LAK on r²SCAN geometries run on amorphous indium gallium oxide with an atomic In:Ga ratio of 1:5, O atom (bonded to 1 In and 2 Ga; 3.70 Å from the defect) at an O vacancy holding two H (charge 0; as two H on metals; the missing O was bonded to 1 In and 2 Ga; nearest metals Ga at 2.0 Å, In at 2.0 Å, Ga at 2.4 Å, Ga at 3.0 Å and Ga at 3.2 Å) (remark: such values missed their lab check; a learned potential made the glass) finished: ¹⁷O NMR quadrupolar coupling parameter C_Q = 4.94 MHz
transition-state theory on r²SCAN+rVV10 run on amorphous SiOCN with 11% H (modelled as Si40O40N18C10H14), reaction Si-O + HBr → Si-Br + H-O of one molecule with one Si-O bond, at one 1.63 Å bond picked for a low transition state, with the attacked Si bonded to 4 O, and the leaving O to 2 Si at an angle of 156° to the bond (remark: not checked against measurements; the glass is a bond-switching model; no tunnelling or back reaction) finished: log10 prefactor (s⁻¹, incl. ZPE term, 25 °C) = 10.7, log10(k/s⁻¹) at 400 °C, with the molecule already next to the bond = 3.3, log10 of the reaction rate per bond in s⁻¹ at 400 °C, in equilibrium with the gas at 1 bar = 0.7, log10 prefactor (s⁻¹, incl. ZPE term, 400 °C) = 11.1, log10(k/s⁻¹) at 900 °C, with the molecule already next to the bond = 6.7, log10 of the reaction rate per bond in s⁻¹ at 900 °C, in equilibrium with the gas at 1 bar = 2.6